{"compound": "wurtzite GaN", "space_group": "P63mc", "system": "Nb on Ga's site, charge +1, spin 1/2, about C1 symmetry, nucleus: Ga with 4 N at 1.93 to 1.96 Å, 3.28 Å from the atom with the most spin, the lower in isotropic coupling's size of 2 such", "method": "PBEsol on HSE06 geometries", "remark": "the isotropic part lacks core polarization", "isotropic ⁶⁹Ga hyperfine coupling a [MHz]": 106, "axial ⁶⁹Ga hyperfine coupling b (A∥ = a + 2b) [MHz]": 3.92}